Calculations on a neutral N atom on C's site in H-covered diamond(110) (1.07 nm² cell) with rev-vdW-DF2//r2SCAN+rVV10 (remark: r2SCAN+rVV10 missed its lab check; a carrier lies partly on the slab's underside; its electronic state is in doubt; the deep dopant isn't neutral, so it depends on that reference) yield a segregation energy from the fifth atomic layer to the top atomic layer (negative if favourable) of -0.38 eV, a segregation energy from the fifth atomic layer to the second atomic layer (negative if favourable) of -0.10 eV, a segregation energy from the fifth atomic layer to the third atomic layer (negative if favourable) of -0.04 eV, a segregation energy from the fifth atomic layer to the fourth atomic layer (negative if favourable) of -0.01 eV and a segregation energy from the fifth atomic layer to the top atomic layer, with that site's H gone to the gas as ½ H2 (negative if favourable) of -2.19 eV.